At the HSE06 hybrid DFT level, the Zn(Si)–V(Si) center in silicon (charge -1, spin 1/2, about Cs symmetry, nucleus: Si with 3 Si at 2.35 to 2.39 Å and 1 Zn at 2.73 Å, 5.51 Å from the atom with the most spin) (remark: the isotropic part lacks core polarization) shows a ²⁹Si Fermi contact term of -237 MHz and an A_dip(²⁹Si) (A∥ = A_iso + 2A_dip) of -20.5 MHz.
At the PBEsol on HSE06 geometries level, the Ti(Si)–V(N) center in β-silicon nitride (charge -2, spin 1/2, on the N site with 3 Si at a mean 1.74 Å, about Cs symmetry, nucleus: Si with 3 N at 1.78 to 1.81 Å, 2.57 Å from the atom with the most spin, mean of 2 alike) (remark: the isotropic part lacks core polarization) shows a ²⁹Si Fermi contact term of 56.4 MHz and an A_dip(²⁹Si) (A∥ = A_iso + 2A_dip) of -2.73 MHz.